Computed values

With r²SCAN, we obtain for a substitutional iron impurity at the ruthenium site (Fe(Ru)) (site 5 of 7) in Co5Ru7 (space group P3m1, no. 156) (dopant: Fe, 14.3%) (remark: not the ground state) a N(E) within ~0.4 eV of EF of 1.000 states/eV per atom, a degree of spin polarisation around EF of -19.59 %, a total spin magnetic moment of the cell of 11.45 μ_B and a maximum spin magnetic moment on a single atom of 2.959 μ_B.